Simulation summary

melt-quenched amorphous InGaZnO4 (quench rate 270 K/ps), H atom (of a hydroxyl; nearest O at 0.979 and 2.11 Å; its O has Zn at 2.04 Å (which has 4 O), Zn at 2.08 Å (4 O), Ga at 2.17 Å (3 O)) at interstitial H (charge -1; as a hydroxyl; nearest metals Zn at 2.4 Å, Zn at 2.5 Å, Ga at 2.5 Å, Zn at 2.9 Å and Zn at 3.1 Å); r2SCAN (remark: such values missed their lab check, which had only other elements; a learned potential made the glass; metals trap two of the electrons, and in HSE06 such forms are almost never as stable as charge +1); quadrupolar coupling C_Q(²H) 0.254 MHz; electric field gradient asymmetry parameter 0.06